According to SevenNet-0 (machine-learned potential), Ca2AgCuAs2 in P-6m2, No. 187 has a volume of 22 Å³/atom.

According to DFT (PBEsol), ZrNbCGe in P-3m1, No. 164 has a bulk modulus of 180 GPa.